{"formula": "BAlN2", "sg": "#29", "case": "-3% (001) biaxial strain", "xc": "DFT (PBEsol)", "directional harmonic mean hole mass ⟨1/m_h*⟩⁻¹ [m_e]": 0.730, "strain energy per atom [meV per atom]": 29.23, "mean biaxial stress (tension positive) [GPa]": -20.70}
{"formula": "Sn3N4", "sg": "Pnma", "xc": "hybrid DFT (HSE06)", "calculated E_g^dir [eV]": 1.498, "measured": "Sn3N4 (γ, spinel, Fd-3m): band gap 1.6 eV (direct, approximate)"}
{"formula": "Fe5GaZn2", "sg": "#123", "xc": "SevenNet-0 (machine-learned potential)", "Hill-averaged shear modulus G_H [GPa]": 49.83, "Hill-averaged Young's modulus [GPa]": 135.2, "C11 [GPa]": 243.4, "C12 [GPa]": 97.37, "C13 [GPa]": 133.4, "C33 [GPa]": 198.1}
{"formula": "BaSrHgGe", "sg": "#129", "xc": "DFT (PBEsol)", "density of electronic states g(E) within roughly 0.4 eV on either side of the Fermi level [states/eV per atom]": 0.570, "energy per atom referenced to the F-43m atomic arrangement [meV per atom]": 66.35}
{"formula": "zinc silicon phosphide", "sg": "#33", "xc": "DFT (PBEsol)", "median energy of optical excitations [eV]": 4.281}
{"formula": "CsLi3Ta4Se12", "sg": "Im-3", "xc": "TPSSh", "calculated bandgap [eV]": 0.20}
{"formula": "Ag3NbSeTe3", "sg": "#46", "xc": "DFT (PBEsol)", "energy per atom referenced to the R3m atomic arrangement [meV per atom]": 2.773}
{"formula": "orpiment (arsenic(III) sulfide)", "case": "-1% (010) biaxial strain", "xc": "r2SCAN+D3(BJ)", "maximum distance from S to its first-shell neighbors [Å]": 2.291, "strain perpendicular to the (010) plane [%]": 0.476}
{"formula": "NbRuCoAl9", "sg": "#146", "xc": "PBEsol+DMFT", "calculated bandgap [eV]": 0.00}
{"formula": "MoCr2C", "sg": "#63", "case": "[100] axis strained uniaxially by -0.75%", "xc": "DFT (PBEsol)", "mean atomic volume [Å³/atom]": 10.3}
{"formula": "Li2BaGeS3Se", "sg": "#8", "xc": "DFT (PBEsol)", "ΔH_f [eV per atom]": -1.26}
{"formula": "Cs2SnF6", "sg": "Fm-3m", "xc": "SevenNet-l3i5 (machine-learned potential)", "Hill-averaged shear modulus G_H [GPa]": 4.86, "Hill-averaged Young's modulus [GPa]": 12.89, "C11 [GPa]": 19.00, "C12 [GPa]": 9.03, "C44 [GPa]": 4.78, "VRH Poisson's ratio": 0.326}